Calculations on geikielite (magnesium titanium trioxide) in R-3, no. 148 (7.5 GPa) with PET-OMAD-S (machine-learned potential) yield a shear modulus (Hill average) of 94.37 GPa, a Young's modulus (Hill average) of 244.9 GPa, an elastic constant C11 of 362.4 GPa, an elastic constant C12 of 174.1 GPa, an elastic constant C13 of 121.8 GPa and an elastic constant C33 of 283.6 GPa.
Calculations on GaAl$_2$N$_3$ in P-3m1, no. 164 with DFT-PBEsol yield a shear modulus (Hill average) of 193.2 GPa, a Young's modulus (Hill average) of 462.1 GPa, an elastic constant C11 of 566.5 GPa, an elastic constant C12 of 121.0 GPa and an elastic constant C13 of 72.33 GPa.
Calculations on β-cristobalite SiO2 in I-42d (-3% biaxial strain in the (001) plane) with DFT-PBEsol yield a shear modulus (Hill average) of 29.69 GPa, a Young's modulus (Hill average) of 64.59 GPa, an elastic constant C11 of 78.41 GPa, an elastic constant C12 of -32.30 GPa and an elastic constant C13 of 19.26 GPa. As measured, unstrained SiO2 (amorphous) has a Young's modulus of 70 GPa (bulk). As measured, unstrained SiO2 (amorphous, fused quartz) has a shear modulus of 31.2 GPa (298 K).
With PET-OMAD-S (machine-learned potential), we obtain for ZB gallium monoarsenide (8 GPa) a shear modulus (Hill average) of 39.01 GPa, a Young's modulus (Hill average) of 103.7 GPa, an elastic constant C11 of 133.6 GPa, an elastic constant C12 of 85.41 GPa, an elastic constant C44 of 53.86 GPa and a Poisson's ratio (Hill average) of 0.330. Experiment gives GaAs (F-43m) at ambient pressure a shear modulus of 46.6 GPa, a Young's modulus of 116 GPa and a Poisson's ratio of 0.24. Experiment gives GaAs (cubic, F-43m) at ambient pressure a C44 of 59.5 GPa. Experiment gives GaAs (zincblende, F-43m) at ambient pressure a C11 of 119 GPa (300 K, recommended value) and a C12 of 54 GPa (298 K).